First-principles data

* BaMoF6(1-10) surface in P-1, outermost layer F, subsurface F and F: r2SCAN+U on-site magnetic moment μ of the outermost Mo atoms 1.07 μ_B
* Ga7AlP8 in F-43m, Ga vacancy (VGa), Wyckoff site 4a, x = 0, y = 0, z = 0: DFT-HSE06 (remark: further charges may be stable) (2-/1-) level relative to the valence band maximum 1.04 eV, (2-/1-) level's depth below the conduction band minimum 1.23 eV, (3-/2-) level relative to the valence band maximum 1.27 eV, (3-/2-) level's depth below the conduction band minimum 1.00 eV
* MgZr3N4(101) surface in I4/mmm, outermost layer ZrN, subsurface ZrN and ZrN: DFT-r2SCAN E_vac − E_F 2.29 eV
* TiSn9O20 in C2/m, Ti interstitial (Ti(i)): r2SCAN with HSE06 band edges (remark: further charges may be stable) N_unpaired (q = +4) 0.00, N_unpaired (q = +3) 1
* Ca5Ir3O12 in P-62m: DFT-r2SCAN net magnetic moment μ 0.08 μB per atom
* Sr2CoSbO6 in C2/m, O vacancy diffusion, ion charge: -2, path: the easiest: r2SCAN+U on a learned potential's paths activation energy for migration 0.81 eV
* BaSrAg2Se2F2(100) surface in P4mm, outermost layer BaAgSeF, subsurface SrAgSeF, from the bulk band edges: DFT-HSE06 EA 2.11 eV
* GaAlP2 in P-4m2, Al-site Si (SiAl): DFT-HSE06 (0/1+) level relative to the valence band maximum 2.22 eV, (0/1+) level's depth below the conduction band minimum 0.07 eV
* scheelite-type sodium rhenate(VII), (101) face, outermost layer O, subsurface O, Re and O, from the bulk band edges: DFT-r2SCAN VBM depth below vacuum 9.35 eV
* Ba2In5P5 in Pnma, interstitial H (H(i)), under the most favorable growth conditions for the defect: r2SCAN+rVV10 with HSE06 band edges (remark: further charges may be stable) energy of defect formation with the Fermi level at the gap centre 0.83 eV
* 2H-WS2 in P63/mmc, interstitial W: DD-RSH-CAM (remark: further charges may be stable) (2+/3+) level relative to the valence band maximum 0.02 eV, (2+/3+) level's depth below the conduction band minimum 1.69 eV, (1+/2+) level relative to the valence band maximum 1.03 eV, (1+/2+) level's depth below the conduction band minimum 0.67 eV, (0/1+) level relative to the valence band maximum 1.29 eV, (0/1+) level's depth below the conduction band minimum 0.41 eV
* IrAl4Ge(001) surface in I4_1/amd, outermost layer 4 Al, subsurface IrGe: DFT-r2SCAN E_vac − E_F 4.43 eV
* EuZn2Ge2 in P4/nmm, dilute Ga impurity: DFT-r2SCAN (remark: it replaces Ge) ΔH_sol at saturation -0.12 eV, solute-induced volume change -2.2 Å³ per solute atom
* CoTi2O2(PO4)2 in P2_1/c, neutral Co vacancy (VCo), Co-rich limit: r2SCAN+U ΔM_tot -1 μ_B
* Cu2BeSiS4 in I-42m, Be-site Li (LiBe), under the most favorable growth conditions for the defect: r2SCAN with HSE06 band edges (remark: further charges may be stable) defect formation energy of the -1 charge state for E_F at the valence band edge 0.97 eV
* Hf6InN(11-20) surface in R-3, outermost layer Hf, subsurface Hf and Hf: DFT-r2SCAN E_vac − E_F 3.68 eV
* sellaite (magnesium difluoride), F-site Cl (ClF), under the most favorable growth conditions for the defect: r2SCAN with HSE06 band edges energy of defect formation with the Fermi level at the gap centre 1.31 eV
* Rb3MnH5(101) surface in I4/mcm, outermost layer half a plane of H, subsurface H and Rb, from the bulk band edges: DFT-r2SCAN EA 1.61 eV
* monoclinic ZrO2 in P21/c, La on Zr's site next to Y on Zr's site: DFT-HSE06 metastable (1-/0) level relative to the valence band maximum 1.23 eV, metastable (1-/0) level's depth below the conduction band minimum 3.98 eV, metastable (2-/1-) level relative to the valence band maximum 0.94 eV, metastable (2-/1-) level's depth below the conduction band minimum 4.27 eV
* strontium dioxide in I4/mmm: DFT-r2SCAN nearest-neighbour O–O distance 1.49 Å, nearest-neighbour bond length d(Sr–O) 2.59 Å
* Co4Ir5(011) surface in Immm, outermost layer CoIr2, subsurface Co2Ir: DFT-r2SCAN on-site magnetic moment μ of the outermost Co atoms 2.08 μ_B
* Mg2InPN4 in Pmn21, N on In's site, in equilibrium with the phases into which the crystal would decompose: r2SCAN with HSE06 band edges defect formation energy of the +2 charge state for E_F at the valence band edge 4.89 eV, defect formation energy of the +1 charge state for E_F at the valence band edge 5.87 eV, defect formation energy of the 0 charge state for E_F at the valence band edge 5.71 eV, defect formation energy of the -1 charge state for E_F at the valence band edge 7.90 eV, defect formation energy of the -2 charge state for E_F at the valence band edge 10.96 eV
* Y2(CN2)3 in R-3c, Mn on Y's site, in equilibrium with the phases into which the crystal would decompose: r2SCAN with HSE06 band edges defect formation energy of the 0 charge state for E_F at the valence band edge 2.43 eV, defect formation energy of the -1 charge state for E_F at the valence band edge 4.45 eV
* Mg4HgS5 in R3m, S vacancy (VS), 3a site, fractional coordinates 0, 0, 0.95, growth limit where the defect forms most readily: r2SCAN with HSE06 band edges (remark: further charges may be stable) defect formation energy of the +2 charge state for E_F at the valence band edge -0.24 eV, defect formation energy of the +1 charge state for E_F at the valence band edge 0.81 eV, defect formation energy of the 0 charge state for E_F at the valence band edge 0.85 eV, defect formation energy of the -1 charge state for E_F at the valence band edge 2.90 eV, defect formation energy of the -2 charge state for E_F at the valence band edge 4.83 eV